Computed values

Compound, Symmetry, Theory, Remark, E_form [eV/atom], experimental value
orthorhombic PdNiGeSi, Pmn21, GGA-PBE, doubtful: it includes the strain energy of another functional's geometry, -0.31, -
fluorite CdF2, Fm-3m, GGA-PBEsol, -, -2.17, "formation enthalpy -700.4 kJ/mol, or -2.42 eV/atom (C1 (fluorite), 298.15 K)"